First-principles data

HSE06 hybrid DFT run on m-ZrO2, Ga_Zr-Vac_O pair, in its lowest form at each charge (remark: the supercell may bias an open shell's anisotropy; not checked against measurements) finished: shift of the defect formation energy on -1.5% hydrostatic volume change, q = +2, Fermi level pinned at the valence band maximum = -49 meV, shift of the defect formation energy on +1.5% hydrostatic volume change, q = +2, Fermi level pinned at the valence band maximum = 5 meV, strain-induced shift in formation energy under -2% in-plane biaxial strain on (001), q = +2, EF = E_VBM = -320 meV, strain-induced shift in formation energy under +2% in-plane biaxial strain on (001), q = +2, EF = E_VBM = 18 meV, formation energy change ΔE_form at the VBM for defect charge +2 (uniaxial stress ∥ [100], -1% strain) = -46 meV, formation energy change ΔE_form at the VBM for defect charge +2 (uniaxial stress ∥ [100], +1% strain) = 37 meV
LC-ωPBE-D3(BJ)/SMD//B3LYP-D4 run on Ge-Se bond breaking by H2O in the water-solvated GeH2(OH)-SeGeH3 cluster model of GeSe, 3 further explicit waters, in pure water, direct path with no adduct (remark: this method missed its lab check) finished: Gibbs free energy of association of the separated reactants into the reactant complex at 25 °C = 14.2 kJ/mol, free-energy barrier from the separated reactants for Ge–O bond formation and Ge–Se bond cleavage with hydrogen transfer at 25 °C = 74.2 kJ/mol, Gibbs energy ΔG of the post-reactive complex relative to the reactants at infinite separation (25 °C) = 56.9 kJ/mol
HSE06 hybrid DFT run on N substituting for O near the a-Al2O3/a-InGaZn4O7 interface, 0.8 Å into the amorphous Al2O3 from interface 1, at a site bonded to 2 Al + 1 Zn (remark: one site in one model) finished: total spin magnetic moment (q = +1) = 0.00 Bohr magnetons, shortest bond distance from the N atom, to a neighbouring O, charge state +1 = 1.571 Å, IAO-based partial atomic charge on N at total charge +1 = -0.73 e
TASK on r²SCAN+rVV10 geometries run on orthorhombic (Pca2_1) ZrO2(001) ferroelectric capacitor with Rh(111) electrodes at zero bias, 8 cation planes thick, fcc Rh strained to fit the film, abrupt single-domain model, polarization counted from cubic fluorite (remark: the same calculation in r2SCAN+rVV10 missed its lab check; includes any change in the interface's bonding) finished: change in the interfacial barrier EC − EF on ferroelectric switching (P away from minus toward the electrode) = -0.74 eV
PBE0-D3(BJ)//ωB97X-D3(BJ) run on the gas-phase protolysis Ti(CH3)Cl3 + HCOOH → Ti(HCOO)Cl3 + CH4 (remark: the same calculation in ωB97M-V missed its lab check on activation energies) finished: ΔH‡ (298 K, singlet path, vs. separated reactants) = 16.8 kJ/mol
r²SCAN ΔSCF on r²SCAN+rVV10 geometries run on hydroxylated α-Al2O3(0001) slab carrying 15.3 bridging OH groups per square nanometer of surface, surface O atom (bonded to H and 2 Al, and to Al of the adsorbate; 0.1 Å above the adsorbate-free surface's top heavy atom) beside the adsorbed product of the step O-H* + O-AlMe(OiPr)* → (O)2Al(OiPr)* + CH4 (earlier: AlMe2(OiPr) monomer binds at O-H and loses Me as CH4), coverage 0.73 per nm² (remark: its lab check passed, but had no case like this; the product may have lower forms) finished: EB(O 1s) (adsorbate-free surface E_vac = 0, calibrated to one experimental line) = 537.14 eV, O 1s CLS relative to the substrate component = 2.89 eV, O 1s CLS in the initial-state approximation, relative to the substrate peak = 2.06 eV, final-state contribution to the O 1s core-level shift relative to the substrate peak = 0.83 eV
r2SCAN meta-GGA run on amorphous Ga-Zn-O with Ga:Zn = 2:1, O atom (bonded to 1 Ga and 2 Zn; 2.83 Å from the defect) at an O vacancy (charge +2; the missing O was bonded to 2 Ga and 1 Zn; nearest metals Zn at 1.9 Å, Ga at 1.9 Å, Ga at 3.0 Å, Zn at 3.3 Å and Ga at 3.5 Å) (remark: such values missed their lab check; a learned potential made the glass) finished: ¹⁷O quadrupolar coupling constant C_Q = 5.52 MHz, quadrupole asymmetry parameter η = 0.06
r²SCAN+rVV10 run on bilayer of α-In2Se3-type In2S3 (fourfold side down) on α-In2Se3-type In2S3 (fourfold side up) with its upper layer shifted 1/6 of the cell's long diagonal from AcBbA AbBcA stacking, at +4% biaxial strain, sites lettered from the bottom, anions in capitals, AcBbA BcCaB is at 1/3 (remark: not checked against measurements) finished: E − E(AcBbA BcCaB) = 68.69 meV per unit cell, interlayer spacing d (between the facing atomic planes) = 3.257 Å, electrostatic potential offset between vacuum plateaus (top minus bottom) = -2.8 mV